First-principles data

BeCuF4 (P2_1/c, No. 14) by DFT-HSE06 -> highest zone-centre vibration of the computed cell 699.4 cm⁻¹, largest spin moment on one atom 0.846 μB
lutetium(III) selenide (P-3m1, No. 164) by r2SCAN+SOC -> volume 28.0 Å³ per atom
SrCaAuSb (F-43m, No. 216), +0.75% uniaxial strain along [100] by DFT-HSE06 -> volume 28.8 Å³ per atom
Ba2CaAl (P4mm, No. 99) by DFT-PBEsol -> elastic Debye temperature 164.2 K
CsAgI2 (P4/nmm, No. 129) by PET-MAD-S 1.6 (machine-learned potential) (remark: without LO-TO splitting) -> highest zone-center phonon frequency 131 cm⁻¹
titanium dioxide-II (Pbcn, No. 60), +5.4% shear strain between [001] and [100] by CHGNet 0.3.0 (machine-learned potential) -> energy relative to the unstrained cell 8.625 meV/atom, shear stress 4.838 GPa
YTaGa (P4/nmm, No. 129) by DFT-PBEsol (remark: without LO-TO splitting) -> highest zone-center phonon frequency 206 cm⁻¹
HfTa2CN2 (Immm, No. 71) by r2SCAN+SOC -> formation energy -1.19 eV per atom